formula  system  functional  remark  C_Q(¹⁷O) [MHz]
amorphous InGaZnO4 with a low mass density of 5.24 g cm⁻³  O atom (bonded to 2 In and 1 Zn; 3.99 Å from the defect) at interstitial H (charge +1; as a hydroxyl; nearest metals Ga at 2.3 Å, Zn at 2.6 Å, Zn at 2.8 Å, Ga at 3.3 Å and In at 3.5 Å)  LAK on r2SCAN geometries  such values missed their lab check; a learned potential made the glass  4.67
amorphous In-Ga-Zn oxide (In:Ga:Zn = 3:1:2)  O atom (bonded to 4 In; 3.82 Å from the defect) at interstitial H (charge -1; as a hydroxyl; nearest metals In at 2.7 Å, In at 2.8 Å, In at 2.8 Å, Ga at 2.9 Å and Zn at 3.3 Å)  LAK on r2SCAN geometries  such values missed their lab check; a learned potential made the glass; it may ionize in a larger cell; metals trap two of the electrons, and in HSE06 such forms are almost never as stable as charge +1  1.86